DFT results

| formula | symmetry | system | theory | remark | result |
|---|---|---|---|---|---|
| BN | F-43m | intrinsic stacking fault (ISF) on (111), under 3% tensile strain along the plane's normal, counting the work against that constant stress | r²SCAN | not checked against measurements | planar fault energy 110 mJ/m² |
| ZnO | P63mc | I1 stacking fault on (0001), with 2×10²⁰ free holes per cm³ | HSE06 on r2SCAN geometries | not checked against measurements | planar fault energy 40.9 mJ/m² |
| BAs | F-43m | coherent twin boundary with (111) as the twin plane, a rotation twin, with 2×10²⁰ free electrons per cm³ | HSE06 on r2SCAN geometries | not checked against measurements; the cell has little or no gap | planar fault energy 18.7 mJ/m² |
| ZnTe | F-43m | coherent twin boundary on (111), a rotation twin, under 2% compressive biaxial strain in the plane | PBEsol on r2SCAN geometries | not checked against measurements | planar fault energy 6.5 mJ/m² |
| Cu3Au | Pm-3m | coherent twin boundary with (111) as the twin plane, under 2% tensile biaxial strain in the plane | r²SCAN | not checked against measurements | planar fault energy 36.8 mJ/m² |
| intrinsic stacking fault on the (111) plane of an fcc Cu0.25Pd0.75 random solid solution | - | without segregation | r²SCAN | this method missed its lab check | specific fault energy 121 mJ/m² |
| CdTe | F-43m | intrinsic stacking fault (ISF) on (111), under 3% tensile strain along the plane's normal, counting the work against that constant stress | LDA on r2SCAN geometries | not checked against measurements | planar fault energy 11.3 mJ/m² |
| Rh | Fm-3m | intrinsic stacking fault (ISF) on (111) | PBEsol on r2SCAN geometries | - | planar fault energy 224 mJ/m² |
| InP | F-43m | (110) antiphase boundary, after sliding sideways from the ideal structure, under 3% compressive strain along the plane's normal, counting the work against that constant stress | LDA on r2SCAN geometries | not checked against measurements | planar fault energy 380 mJ/m² |
| Ge | Fd-3m | intrinsic stacking fault (ISF) on (111), with 10×10²⁰ free electrons per cm³ | r²SCAN | not checked against measurements | planar fault energy 61.2 mJ/m² |
| AlAs | F-43m | coherent twin boundary on (111), a rotation twin, with 10×10²⁰ free electrons per cm³ | LDA on r2SCAN geometries | not checked against measurements | planar fault energy 26.0 mJ/m² |
| Hf | P63/mmc | intrinsic I1 fault on the (0001) plane, under 2% tensile biaxial strain in the plane | LDA on r2SCAN geometries | not checked against measurements | planar fault energy 210 mJ/m² |